First-principles data

We ran PBEsol on Fe4PtPd3 (space group C2/m) and found that its lattice constant a is 8.314 Å, its unit-cell edge length b is 3.783 Å, its c-axis lattice parameter is 7.554 Å, its crystallographic density Dx is 11.57 g cm⁻³, its average nearest-neighbor distance is 2.637 Å and its ∠(a, c) of the conventional cell is 117.0 degrees.
When Fe4CoAl5 (space group P4/mmm) is calculated with MACE-MPA-0 (machine-learned potential), the volume is 11.6 A^3/atom.
We ran PBEsol on GdScGa (space group I4/mmm) and found that its net magnetization is 2.45 μB per atom.
When cubic perovskite SrFeO3 (space group Pm-3m) (spins parallel) is calculated with PBEsol, the volume is 10.9 A^3/atom.